According to r²SCAN+rVV10 shifted to the HSE06 gap, Sr2CaIn2As4 (C2/m) has a RI (long-wavelength limit) of 3.34, an optical permittivity ε_opt of 11.2, a refractive index at 589 nm of 3.78, a double refraction at long wavelengths of 0.483, a Δn at 589 nm of 0.435 and a direct absorption onset at α = 1 μm⁻¹ of 1.01 eV.